Computed values

RPA+ on r2SCAN's orbitals run on diamond-cubic C, migration of the Hf interstitial, +1 charge state, unpaired electrons: 1 (remark: In r2SCAN a form with the displaced host atom further from the guest, or the host further rearranged, lies up to 1.2 eV below the lowest compact form; The program warned of lost_moment) finished: energy barrier for migration in three dimensions = 2.53 eV
RPA+ on HSE06's orbitals run on monoclinic HfO2, migration of the Zr interstitial, +2 charge state (remark: this method missed its lab check) finished: ΔEm ([1 0 1] direction) = 2.56 eV
RPA+ on HSE06's orbitals run on AlAs, migration of the Li interstitial, +1 charge state finished: energy barrier for migration in three dimensions = 0.69 eV
HSE06 run on monoclinic ZrO2 (P2_1/c, No. 14), migration of the As interstitial, -1 charge state finished: 2D migration barrier in the (1 0 0) plane = 1.57 eV
HSE06 run on MoS2 (P63/mmc), Pt migration by the interstitial mechanism, bulk 2H, charge 0 (remark: r2SCAN's barrier changed by -0.10 eV from the smaller supercell to the larger, so it may not be converged in the cell's size) finished: 2D migration barrier in the (0 0 1) plane = 1.06 eV
r2SCAN run on ZnTe, migration of the Be interstitial, +2 charge state finished: 3D migration energy barrier Em = 0.72 eV
r2SCAN run on GaN, migration of the Ti interstitial, +3 charge state, unpaired electrons: 1 (remark: this method missed its lab check) finished: migration energy barrier Em within the (0 0 1) plane = 1.90 eV
r2SCAN run on θ-Al2O3, vacancy-mediated Cl diffusion on the O sublattice, +1 charge state (remark: At the highest saddle the closed shell isn't the lowest electronic state; this method missed its lab check) finished: ΔEm ([0 1 0] direction) = 4.58 eV
r2SCAN run on GeO2 (P42/mnm), Sr migration by the vacancy mechanism, rutile, on Ge's site, paired with a vacancy of Ge, charge -6 (remark: The guest and the vacancy have formal charges of one sign, so they may repel, and be kept together only by the definition) finished: barrier to migration in the [1 1 0] direction = 2.50 eV, energy at the top of the highest solute-atom jump = 2.13 eV, diffusion barrier in the (1 -1 0) plane (upper limit) = 3.07 eV, upper bound for the barrier height of long-range 3-D migration = 3.08 eV
HSE06 run on orthorhombic Si2N2O (Cmc2_1, No. 36), migration of the Co interstitial, +1 charge state, unpaired electrons: 2 finished: barrier to migration in the [0 0 1] direction = 0.27 eV
HSE06 run on rutile TiO2, migration of the Mg interstitial, +2 charge state (remark: this method missed its lab check) finished: ΔEm ([0 0 1] direction) = 0.37 eV
r2SCAN run on AlN, migration of the Be interstitial, +2 charge state (remark: The lowest form's or the saddle's largest moves, in the smaller cell and then in HSE06, add up to over 0.8 Å, so HSE06's value is less sure) finished: 2D migration barrier in the (0 0 1) plane = 0.94 eV, upper bound for the barrier height of long-range 3-D migration = 1.77 eV
r2SCAN on a learned potential's paths run on vysotskite (PdS) (P42/m), Pd migration by the vacancy mechanism, charge: 2, path: the easiest finished: E_mig = 1.74 eV
r2SCAN on a learned potential's paths run on purple plague (AuAl2) (Fm-3m), Al migration by the vacancy mechanism, path: the easiest finished: E_mig = 1.07 eV
HSE06 on a learned potential's paths run on LaCoTeO6 (P312, No. 149), La vacancy diffusion, ion charge: 3, path: the easiest finished: E_mig = 2.55 eV
r2SCAN run on SiO2 (P3221), Br migration by the interstitial mechanism, α-quartz, charge -1 (remark: The lowest form's or the saddle's largest moves, in the smaller cell and then in HSE06, add up to over 0.8 Å, so HSE06's value is less sure) finished: barrier to migration in the [0 0 1] direction = 0.18 eV, upper bound for the barrier height of long-range 3-D migration = 1.11 eV
CCSD(T) embedded in RPA+ run on SiC, N migration by the vacancy mechanism, 4H, on C's site, paired with a vacancy of C, charge -1 (remark: The region's orbitals weren't clearly set apart from the rest in both structures, so the two regions may not be alike; this method missed its lab check) finished: migration energy barrier Em within the (0 0 1) plane = 3.86 eV
HSE06 run on La2O3 (P-3m1), C migration by the interstitial mechanism, hexagonal, charge -2 finished: 2D migration barrier in the (0 0 1) plane = 2.02 eV
RPA+ on r2SCAN's orbitals run on garnet Y3Al5O12, migration of the C interstitial, +4 charge state (remark: this method missed its lab check) finished: energy barrier for migration in three dimensions = 2.19 eV
HSE06 run on ordered zinc-blende SiGe (F-43m, No. 216), migration of the La interstitial, +3 charge state (remark: In r2SCAN, at the highest saddle, a mostly empty level lies below the host's valence edge, so the defect may not quite hold this charge there; At the highest saddle the closed shell isn't the lowest electronic state) finished: 3D migration energy barrier Em = 1.39 eV
RPA+ on HSE06's orbitals run on β-Ga2O3, migration of the Ca interstitial, +2 charge state (remark: this method missed its lab check) finished: ΔEm ([0 1 0] direction) = 0.65 eV
r2SCAN run on ordered ferroelectric HfZrO4 (Pc, No. 7), migration of the Br interstitial, +1 charge state finished: barrier to migration in the [0 0 1] direction = 1.18 eV, diffusion barrier in the (0 1 0) plane (upper limit) = 1.88 eV, upper bound for the barrier height of long-range 3-D migration = 2.84 eV
r2SCAN run on zinc-blende BAs, migration of the Ta interstitial, neutral, unpaired electrons: 1 (remark: this method missed its lab check) finished: energy barrier for migration in three dimensions = 3.16 eV
r2SCAN run on bulk 2H-WS2, migration of the Li interstitial, +1 charge state (remark: this method missed its lab check) finished: migration energy barrier Em within the (0 0 1) plane = 0.54 eV
RPA+ on HSE06's orbitals run on BN, Zn migration by the interstitial mechanism, hexagonal, charge 0 (remark: this method missed its lab check) finished: migration energy barrier Em within the (0 0 1) plane = 0.08 eV
r2SCAN run on orthorhombic YF3 (Pnma, No. 62), migration of the Sn interstitial, +4 charge state finished: barrier to migration in the [0 1 0] direction = 1.31 eV, upper bound for the barrier height of long-range 3-D migration = 1.88 eV
HSE06 run on wurtzite BeO (P6_3mc, No. 186), vacancy-mediated Ti diffusion on the Be sublattice, neutral finished: 2D migration barrier in the (0 0 1) plane = 2.40 eV, energy at the top of the highest solute-atom jump = 0.72 eV
RPA+ on r2SCAN's orbitals run on Si, vacancy-mediated Te diffusion on the Si sublattice, neutral, unpaired electrons: 2 (remark: If the spin changes on the way, to 0 unpaired electrons, the barrier in r2SCAN could be as low as 1.95 eV; If the spin changes on the way, to 0 unpaired electrons, the barrier in HSE06 could be as low as 1.97 eV; The program warned of lost_moment; this method missed its lab check) finished: energy barrier for migration in three dimensions = 2.03 eV
RPA+ on r2SCAN's orbitals run on fluorite-type CaF2, F vacancy diffusion, +1 charge state finished: E_mig for a single NN jump of 2.72 Å = 0.30 eV
r2SCAN run on In2O3, In migration by the vacancy mechanism, bixbyite, charge -3 (remark: not checked against measurements) finished: migration barrier for the second-shortest hop (3.37 Å) = 2.11 eV
HSE06 on a learned potential's paths run on GaAlN2 (Pmc2_1, No. 26), N vacancy diffusion, ion charge: -3, path: the easiest finished: E_mig = 2.81 eV
r2SCAN run on bixbyite Sc2O3 (Ia-3, No. 206), migration of the Fe interstitial, +3 charge state, unpaired electrons: 5 finished: 3D migration energy barrier Em = 1.48 eV